First-principles data

crystal  space group  method  VB1–VB2 splitting [eV]
trigonal Cs3KCd2Br8  P-3m1, #164  r²SCAN+rVV10  0.00
Cs2NaZrOF5  I4mm  r2SCAN  0.00
rhombohedral BaGe(SO4)2  R-3m, #166  r2SCAN  1.12
triclinic C10H11NO4  P-1, #2  r²SCAN+rVV10  0.17
Li4CaBi2  R-3m  r2SCAN  0.00
LiAcBe2H8  P-3  r2SCAN  0.00
monoclinic C13H7F6N5  C2/c, #15  r²SCAN+rVV10  0.00
monoclinic CsRbHgCl4  P2_1/m, #11  r²SCAN+rVV10  0.02
orthorhombic Ag2SO4  Fddd  r2SCAN  0.00
rhombohedral RbKI2  R-3m, #166  r²SCAN+rVV10  0.00
orthorhombic Ba2ZnAsP  Pmmn, #59  r²SCAN+rVV10  0.33
trigonal CuI  P-3m1, #164  r²SCAN+rVV10  0.00
monoclinic Sr2TbPaO6  P2_1/c, #14  r2SCAN  0.00
monoclinic CsBaVSe4  P2_1/m, #11  r²SCAN+rVV10  0.09
monoclinic C9H4Br3N  P2_1/c, #14  r²SCAN+rVV10  0.00
triclinic C4H5ON2I  P-1, #2  r²SCAN+rVV10  0.21